Rb2HgNpBr6 (R-3) | r2SCAN+rVV10 | hole effective mass mh* in the (001) plane: 1.7 m_0 | mh* along c: 6.0 m_0